[r2SCAN+rVV10] adsorbate-free Mo(110), band of the antisymmetric deformation of CH3 bonded to Al and Mo (mixed with the antisymmetric deformation of CH3 bonded to Al; the higher in wavenumber of 2 such; one mode per cell) at the reacting site after the step AlMe3 → AlMe2* + Me*, A_cell = 1.1 nm² (remark: such values missed their lab check in r2SCAN+rVV10; the product may have lower forms): harmonic frequency = 1421 cm-1, harmonic vibrational frequency upon H-to-D isotopic substitution = 1029 cm-1
[rev-vdW-DF2] α-cristobalite SiO2(101) with 4.9 single silanols per nm², band of the Si-O stretch of OH bonded to Si (mixed with the bend of OH bonded to Si; motion of the slab's own bonds; 8 modes per cell) at the reacting site before the step O-H* + HfCl4 → O-HfCl3* + HCl, 1.6 nm² cell (remark: not checked against measurements): absolute IR intensity A per cell (E-field perpendicular to the surface) = 530 km/mol
[r2SCAN+rVV10] Mo_6 cluster on the bare buckled-dimer Si(100) surface in its p(2×2) cell, most favorable adsorption geometry found, cluster unreacted with the surface (remark: this method missed its lab check; may include a change of the surface itself; an atom lies within the surface; the intact adatom is only metastable; rests on an intact structure that is metastable against reacting with the surface; the heaped form may be barely stable, or a saddle): energy released per atom when isolated adatoms aggregate into the cluster (positive if exothermic) = 0.63 eV
[r2SCAN+rVV10] adsorbate-free Ir(111), band of the skeletal bend at N bonded to two C and two Ir (mixed with the rock of CH3 bonded to N; the highest in wavenumber of 3 such; one mode per cell) at the reacting site after the step Ti(NMe2)4 → Ti(NMe2)3* + NMe2*, A_cell = 1.0 nm² (remark: not checked against measurements; the product may have lower forms): absolute IR intensity A per cell (E-field perpendicular to the surface) = 0.8 km/mol
[DD-r2SCAN + one-dimensional multiphonon theory with HSE06 coupling] hexagonal lanthanum(III) oxide (P-3m1), C(O), total spin moment of 1 μB in the -1 charge state and 0 μB in the -2 charge state (remark: other routes probably dominate; depends on where the coupling is taken; such values missed their lab check badly, and real capture can be far faster): σ_n (direct multiphonon, 300 K, q = -1) = 1e-23 cm²
[PBEsol ΔSCF on r2SCAN+rVV10 geometries] hydroxylated m-HfO₂(-111) slab with 2.3 singly coordinated and 2.3 bridge-bonded OH groups per nm² of surface, Cl atom (in Cl2P; bonded to P, and to Hf of the surface) of reacted PCl3 (split into Cl2P (on Hf and O) and Cl (on Hf)), adsorbed at a surface density of 0.76 × 10¹⁴ per cm² (remark: its lab check passed, but had no case like this; other products may be lower): E_B(Cl 2p3/2) (adsorbate-free surface E_vac = 0, calibrated to one experimental line) = 204.25 eV
[r2SCAN+rVV10] Zn5 cluster on Cu(100), lowest in energy among the heaped or upright isomers: smallest Zn-Zn separation within the cluster = 2.51 Å, distance to the nearest surface Cu atom = 2.42 Å, cluster net charge from Bader analysis = 0.47 e, cluster net spin magnetic moment from Hirshfeld analysis = 0.0 μ_B, energy to detach the cluster from the support with its shape held frozen (positive if bound) = 7.50 eV
[r2SCAN+rVV10//rev-vdW-DF2] adsorbed SiH₂I₂ on the Ni-terminated δ-phase Ni₂Si(100) slab (lattice parameters b < a < c) with a preadsorbed CH₂CHCH₂ coverage of 2.9 nm⁻², lateral cell area: 1.05 nm² (remark: the same calculation in rev-vdW-DF2 missed its lab check on clean surfaces; the layer rearranges into a higher form than its reference, and a lower one may exist; it may split as it lands; an adsorbate has partly split; an adsorbed state may be short-lived): change in E_ads with respect to the pristine surface (positive = less strongly bound) = 1.21 eV
[RPBE//r2SCAN+rVV10] Nb(110) with 0.8×10¹⁴ cm⁻² Br adsorbed on the terrace, etch step *NbBr2 + *Br → NbBr3(g) (the Nb is an adatom, and takes Br from the terrace), A = 1.23 nm² per surface cell (remark: not checked against measurements; the open-shell product is less sure): overall reaction energy to the desorbed products = 4.25 eV, ΔE_des of the gaseous product = 3.81 eV
[HSE06 (partly with r2SCAN force constants) + T-matrix] 3C-carborundum, Mg(C), q = +1, S = 1/2, Mg displaced into an interstitial-vacancy-like configuration (remark: not checked against measurements; the defect's scattering is probably a little low; a charged defect's resonance can depend on the cell's size; leaves out scattering by the defect's spin or reorientation; rough, as its electronic state depends on the k-points): lowest phonon resonance frequency (sharp or broad resonance) in the scattering phase shifts = 3.7 THz
[harmonic transition-state theory on RPBE//rev-vdW-DF2] EtCp(ads) → cyclo[C(CHCH₃)CHCHCHCH](ads) + H(ads) on Rh(100): log10(k_f/s⁻¹) at 200 °C = 8.5, log10(k_f/s⁻¹) at 300 °C = 9.2, log10(k_f/s⁻¹) at 400 °C = 9.7, log10 of the site-normalized backward rate constant in s⁻¹ at unit coverages, 300 °C = 7.2
[r2SCAN ΔSCF on r2SCAN+rVV10 geometries] bare (10-10) face of AlN, F atom (bonded to C; one of 2 alike) of intact adsorbed CF2, adsorbed at a surface density of 1.08 × 10¹⁴ per cm² (remark: its lab check passed, but had no case like this; at best metastable, as a reacted form is lower): E_B(F 1s) (adsorbate-free surface E_vac = 0, calibrated to one experimental line) = 690.68 eV
[DD-PBE0 on HSE06 geometries] α-aluminium oxide (R-3c), (Hᵢ–Zn(Al)) defect complex, charge -1, spin 1/2, about C3 symmetry, nucleus: Zn with 1 H at 1.77 Å and 6 O at 1.99 to 2.15 Å, part of the defect, 1.77 Å from the atom with the most spin (remark: this charge is never the stable one): ⁶⁷Zn quadrupolar coupling constant C_Q = 3.13 MHz, spin-up minus spin-down electron count in the atom's Voronoi cell = 0.025 electrons
[PBEsol] a-InGaZnO₄ with 6.9 surface OH sites per nm², band of the bend of OH bonded to Al, Ga and In (the higher in wavenumber of 2 such; one mode per cell) at the reacting site after the step O-H* + O-AlMe2* → (O)2AlMe* + CH4 (earlier: AlMe3 monomer binds at O-H and loses Me as CH4), A_cell = 1.2 nm² (remark: not checked against measurements; one small patch, and a learned potential made the glass; another conformer than in r2SCAN+rVV10; the product may have lower forms; rough, from few k-points): in-plane IR intensity per cell (x + y) = 44 km/mol
[rev-vdW-DF2] reaction Hf(N(CH3)2)2CpN* → Hf(N(CH3)2)CpN* + N(CH3)2* on Hf/N-terminated HfN(100) (remark: this method missed its lab check): energy barrier for the surface reaction from the adsorbed initial state = 0.35 eV
[rev-vdW-DF2 with HSE06 band edges] GaAlSb2 (P-4m2), Hf on Al's site, an ordered alloy, with the pure elements as reservoirs (remark: not checked against measurements): formation energy (E_F = E_g/2) = 1.57 eV, energetically most favorable charge state, Fermi level halfway between VBM and CBM = 1 e
[DD-PBE0 on HSE06 geometries] baddeleyite (zirconium oxide), Ru(Zr), charge +2, spin 1, about C1 symmetry, nucleus: O with 1 Ru at 2.11 Å, 3 Zr at 2.22 to 2.32 Å and 2 O at 2.38 to 2.40 Å, 2.11 Å from the atom with the most spin (remark: the ground state is unsure): a_iso(¹⁷O) = 1.92 MHz, anisotropic part b of the ¹⁷O hyperfine interaction (A∥ = a_iso + 2b) = 4.79 MHz, oxygen-17 quadrupole coupling constant (QCC) = -7.01 MHz, spin-up minus spin-down electron count in the atom's Voronoi cell = -0.033 electrons
[r²SCAN] amorphous In-Ga-Zn oxide (In:Ga:Zn = 1:4:1), Ga atom (bonded to 5 O; 3.86 Å from the defect) at an O vacancy holding one H (charge +1; as H on metal; the missing O was bonded to 1 In and 3 Ga; nearest metals Ga at 1.9 Å, Ga at 2.1 Å, Ga at 2.5 Å, In at 2.5 Å and Ga at 3.2 Å) (remark: not checked against measurements; a learned potential made the glass; without the cell's charged background, about 0.2 eV higher per unit of positive charge; with the core hole its sign may differ): initial-state gallium 1s core-electron binding energy minus its mean value in the film without defects = -0.02 eV, Ga 1s binding energy shift without final-state effects, relative to the same atom in the absence of the defect = 0.09 eV
[DD-r2SCAN] bixbyite indium sesquioxide (Ia-3), (Va(In)–N(O)) defect complex, In site with O coordination number 6 and average bond distance 2.19 Å, supercell moment 1 μB for charge +1, 2 μB for charge 0, metastable atomic arrangement for charge +1 (remark: one charge is never the lowest (negative U)): (1+/0) donor level above the valence band = 2.12 eV, (1+/0) donor level below the conduction band = 1.40 eV
[r2SCAN+rVV10] wurtzite GaN with 12.5% Ca and 12.5% Sn on the cation sublattice, relaxed lattice parameters and positions (zero stress), one Ga₃₆Ca₆Sn₆N₄₈ SQS, no configurational averaging: average Bader charge of Ga = 1.65 e
[r2SCAN+rVV10 with PBEsol's Born charges and ε∞] perovskite-type SrTiO₃ in which bismuth replaces 2 of the strontium atoms and scandium replaces 2 of the titanium atoms in 8 formula units, SQS (one configuration), zero-stress relaxation, monoclinic Cc, pseudocubic a ≤ b ≤ c, single domain at 0 K, constant strain (clamped) (remark: this method missed its lab check; seems to include a switch that may be irreversible; the cell is polar, so this may be a frozen ferroelectric's response; omits the quantum motion that keeps real SrTiO3 non-polar): large-signal permittivity along a over ±1 MV/cm = 226, field-induced polarization along a at 1 MV/cm (stiffer sense) = 7.25 μC/cm², energy-storage density W at E = 1 MV/cm (E ∥ a, stiffer sense) = 3.35 J/cm³, polarization change ΔP along a under 1 MV/cm applied in the dielectrically softer sense = 32.61 μC/cm², energy-storage density W at E = 1 MV/cm (E ∥ a, softer sense) = 3.62 J/cm³
[harmonic transition-state theory on r2SCAN+rVV10//rev-vdW-DF2] reaction RuCp2* → Ru(cyclo[CCHCHCHCH])(Cp)* + H* on Ru(10-15) precovered with 1.8 (Cp) per nm², lateral cell area: 1.69 nm² (remark: the same calculation in rev-vdW-DF2 missed its lab check on clean surfaces' barriers; may be too fast, as any rise to the separated fragments isn't counted): log10(reaction probability per collision from the gas) at 300 °C, site blocking by the layer ignored = 0.0
[r2SCAN on r2SCAN+rVV10 geometries] amorphous Si₃N₄ terminated with 4.3 F and 4.3 NH per nm², intact adsorbed ZrCl4, adsorbed at a surface density of 0.86 × 10¹⁴ per cm² (remark: one small patch, and a learned potential made the glass; the surface is metastable, as it has a lower form): change in vacuum level on adsorption (after minus before) = 1.16 eV
[PBEsol with a finer k-mesh on r2SCAN+rVV10 geometries] Cu(001)/P4mm-PbTiO₃(001)/Cu(001) junction in short circuit, 16 cation planes thick, ending in TiO₂ below and PbO above, fcc Cu strained to fit the film, abrupt single-domain model, polarized toward the top interface (remark: the same calculation in HSE06 missed its lab check; the electrode is strained by up to 8.7%; a band edge is near the Fermi level in r2SCAN+rVV10, so carriers may spill into the film): n-type Schottky barrier with polarisation pointing away from the interface = 0.81 eV, electron barrier Φ_e at the interface with positive bound polarization charge = 0.11 eV, hole SBH at the interface on the tail side of the polarization vector = 0.86 eV, Schottky barrier for holes Φ_Bp (P toward the contact) = 1.57 eV